Simulation summary

An Ir-for-Si substitution in 4H-SiC in P63mc, #186 (4H polytype, charge -1, spin 1, on the hexagonal site of Si, about Cs symmetry, nucleus: C with 3 Si at 1.84 to 1.85 Å and 1 Ir at 2.04 Å, 2.04 Å from the atom with the most spin) was studied in r²SCAN on HSE06 geometries (remark: the ground state is unsure; in a test radical the isotropic part was over 25% off the all-electron value), where its carbon-13 contact hyperfine coupling equals 8.64 MHz and its b(¹³C) (where A∥ = a + 2b) equals 5.88 MHz. Within DD-PBE0 on HSE06 geometries, a C-for-O substitution adjacent to a Ta-for-Hf substitution in baddeleyite-type HfO2 (charge -2, spin 1/2, on the O site with 4 Hf at a mean 2.20 Å, about C1 symmetry, nucleus: C with 1 Ta at 2.03 Å and 3 Hf at 2.14 to 2.19 Å, part of the defect, 2.03 Å from the atom with the most spin) is found to have a carbon-13 contact hyperfine coupling of -13.0 MHz, a b(¹³C) (where A∥ = a + 2b) of 2.79 MHz and a local spin population from Voronoi analysis of 0.014 electrons. Within DD-PBE0 on HSE06 geometries, substitutional Mg adjacent to substitutional Sn in diamond (C) (charge +2, spin 1, about C3v symmetry, nucleus: C with 3 C at 1.49 to 1.62 Å, 1 Mg at 1.87 Å and 1 Sn at 2.29 Å, 3.1 Å from the atom with the most spin, mean of 3 alike) (remark: probably depends on the cell's size) is found to have a carbon-13 contact hyperfine coupling of 19.1 MHz, a b(¹³C) (where A∥ = a + 2b) of 9.78 MHz and a local spin population from Voronoi analysis of 0.158 electrons.